{"formula": "hydroxylated wurtzite ZnO(0001) with a bridging OH density of 5.6 × 10¹⁴ cm⁻²", "case": "surface Zn atom (bonded to 4 O; 1.3 Å below the adsorbate-free surface's top heavy atom; one of 2 alike) beside intact adsorbed MeOH, coverage 0.92 per nm²", "xc": "PBEsol ΔSCF on r2SCAN+rVV10 geometries", "remark": "the slab has an unscreened polarization field; the slab's own field lowers the top's lines by roughly 0.2 eV against the substrate's; a bond of the surface opens", "ΔBE(Zn 2p3/2) vs. the substrate peak [eV]": 0.24}
{"formula": "clean amorphous InGaZnO4", "case": "Zn atom (in C2H5Zn; bonded to C, and to 2 O of the surface) of reacted ZnEt2 (split into C2H5Zn (on O) and C2H5 (on In)), coverage 0.86 per nm²", "xc": "PBEsol ΔSCF on r2SCAN+rVV10 geometries", "remark": "its lab check passed, but had no case like this; one small patch, and a learned potential made the glass; other products may be lower", "ΔBE(Zn 2p3/2) vs. the substrate peak [eV]": 0.09}